Within r²SCAN, CaScAg6 in C2/m, #12 is found to have an absorption of a small sphere in water (400 to 700 nm) of 25 μm²/μm³ and an absorption of a small sphere in water (700 to 1350 nm) of 6.0 μm²/μm³.